HSE06 ΔSCF on r2SCAN+rVV10 geometries run on (-111)-oriented monoclinic ZrO2 after surface hydroxylation (4.5 × 10¹⁴ OH/cm² in bridging sites), surface Zr atom (bonded to 6 O, and to N of the adsorbate; 1.2 Å below the adsorbate-free surface's top heavy atom) beside intact adsorbed SiMe3(NHSiMe3), adsorption density 0.75 nm⁻² (remark: its lab check passed, but had no case like this; its calibration, in a metal, may not carry over; a bond of the surface opens; less sure for a transition metal in a compound) finished: Zr 3d5/2 binding energy (referenced to the vacuum level of the adsorbate-free surface, calibrated to one measured line) = 186.40 eV